TaV2N3 in P-6m2, No. 187 / r²SCAN (remark: doubtful) / mean density of states in a window of roughly ±0.2 eV centred on E_F 0.090 states/eV per atom
WRu2 in Fd-3m, No. 227, using the NbRu2 cell parameters / PBE / mean density of states in a window of roughly ±0.2 eV centred on E_F 1.403 states/eV per atom
Au2PbHfO4 in P-3m1, No. 164 / r²SCAN (remark: doubtful) / mean density of states in a window of roughly ±0.2 eV centred on E_F 0.159 states/eV per atom
1T-platinum diselenide, -4.5% biaxial strain in (0001), no Poisson relaxation / r²SCAN / mean density of states in a window of roughly ±0.2 eV centred on E_F 0.224 states/eV per atom
Ba2BiTaO6 in P4/mmm, No. 123, using the Pb2BiTaO6 cell parameters / r²SCAN (remark: doubtful) / mean density of states in a window of roughly ±0.2 eV centred on E_F 0.099 states/eV per atom
LiPd7 in Fm-3m, No. 225 / PBE (remark: doubtful) / mean density of states in a window of roughly ±0.2 eV centred on E_F 1.442 states/eV per atom
LaIr3Si2 in P6/mmm, No. 191 / PBE / mean density of states in a window of roughly ±0.2 eV centred on E_F 0.319 states/eV per atom
PbBi in P-6m2, No. 187 / PBE / mean density of states in a window of roughly ±0.2 eV centred on E_F 0.587 states/eV per atom / average v_F 10.91 10⁵ m/s
Ge3C in P3m1 / PBE / mean density of states in a window of roughly ±0.2 eV centred on E_F 0.096 states/eV per atom
Co2Au3 in R-3m, No. 166 / PBEsol / mean density of states in a window of roughly ±0.2 eV centred on E_F 1.167 states/eV per atom / degree of spin polarisation around E_F -75.11 % / maximum spin magnetic moment on a single atom 1.850 μ_B
Ag3Au3Sb2 in R3m, No. 160, P = 4 GPa / r²SCAN+D4 / mean density of states in a window of roughly ±0.2 eV centred on E_F 0.362 states/eV per atom
ScGaO3 in Pm-3m, No. 221 / r²SCAN / mean density of states in a window of roughly ±0.2 eV centred on E_F 0.836 states/eV per atom / arithmetic mean of the Voigt and Reuss shear moduli 21.75 GPa / E_VRH 61.57 GPa / second-order elastic constant C11 238.6 GPa / second-order elastic constant C12 62.70 GPa / second-order elastic constant C44 3.75 GPa
C15 ScAl2 in Fd-3m, No. 227 / WC / mean density of states in a window of roughly ±0.2 eV centred on E_F 0.615 states/eV per atom
PdCu2AuSn2 in I4mm, No. 107 / RPBE / mean density of states in a window of roughly ±0.2 eV centred on E_F 0.293 states/eV per atom
MnFe2CoPd2 in P2/m, No. 10, using the MnFe2CoNi2 cell parameters / PBE / mean density of states in a window of roughly ±0.2 eV centred on E_F 0.911 states/eV per atom / degree of spin polarisation around E_F -34.16 % / maximum spin magnetic moment on a single atom 3.144 μ_B
Ga in I-43d, -0.5% biaxial strain in the (111) plane / revPBE+D3(BJ) / mean density of states in a window of roughly ±0.2 eV centred on E_F 0.398 states/eV per atom
CaBe2Ge2-type SrPt2As2 / LDA / mean density of states in a window of roughly ±0.2 eV centred on E_F 0.559 states/eV per atom
ZrMoN2 in P-6m2 / PBE / mean density of states in a window of roughly ±0.2 eV centred on E_F 0.506 states/eV per atom / average v_F 2.713 10⁵ m/s
MnPtTe2 in Pmma, +2% uniaxial strain along [100] / r²SCAN (remark: doubtful: it relaxed to a cell whose proportions differ from the given one's by over 8%) / mean density of states in a window of roughly ±0.2 eV centred on E_F 0.537 states/eV per atom / degree of spin polarisation around E_F -3.58 % / maximum spin magnetic moment on a single atom 4.270 μ_B / strain-induced change in total energy 0.393 meV atom⁻¹ / uniaxial stress σ (positive in tension) 0.345 GPa
TiReS3Se in P3m1 / LDA / mean density of states in a window of roughly ±0.2 eV centred on E_F 0.643 states/eV per atom
ordered Mn3Al0.5Ga0.5C in Fm-3m, No. 225, ferromagnetic / WC / mean density of states in a window of roughly ±0.2 eV centred on E_F 0.738 states/eV per atom / degree of spin polarisation around E_F -39.22 % / maximum spin magnetic moment on a single atom 1.289 μ_B
Ti2V2Si3Pd in Pm, No. 6, uniaxial [001] strain of +2% / PBE / mean density of states in a window of roughly ±0.2 eV centred on E_F 0.755 states/eV per atom / strain-induced change in total energy 1.984 meV atom⁻¹ / uniaxial stress σ (positive in tension) 2.202 GPa
LaZn in Pm-3m / r²SCAN+rVV10 / mean density of states in a window of roughly ±0.2 eV centred on E_F 0.987 states/eV per atom / average v_F 4.202 10⁵ m/s
YAu2P2 in I4/mmm, No. 139, using the YNi2P2 cell parameters / PBE / mean density of states in a window of roughly ±0.2 eV centred on E_F 0.371 states/eV per atom / direction-averaged ω_p 6.362 eV / basal-plane Drude plasma energy ħω_p 5.596 eV / c-axis unscreened plasma energy 7.669 eV / orientation-averaged ρλ product 9.906 10⁻¹⁶ Ω m² / in-plane ρ_0 × λ (⊥ c) 12.73 10⁻¹⁶ Ω m²